First-principles data

At the ωB97X-D3(BJ) level, gaseous c-C4F6⁻ (doublet, anion of: hexafluorocyclobutene) shows a min. Hirshfeld spin on one C atom of 0.04 and a highest carbon atomic spin population (Hirshfeld) of 0.38.